With r2SCAN+U, we obtain for Cl₄CoNa (space group P-1) a dNN(Co–Cl) of 2.26 Å and a dNN(Na–Cl) of 2.76 Å.
With r2SCAN, we obtain for AlAu₂BaGa (space group I-4m2) a dNN(Au–Al) of 2.61 Å, a dNN(Au–Ga) of 2.61 Å and a dNN(Ba–Au) of 3.55 Å.